Crystal, Case, Theory, Remark, Thermodynamically stable charge state with EF at the valence band maximum of amorphous HfO2 [e], "Equilibrium defect charge in the n-type limit, EF = EC of amorphous HfO2 [e]"
V_O–N complex near the a-HfO2/a-SiO2 interface, "in the amorphous HfO2, 0.3 Å away from interface 1", TASK, one site in one model; shallow levels aren't counted, 2, -1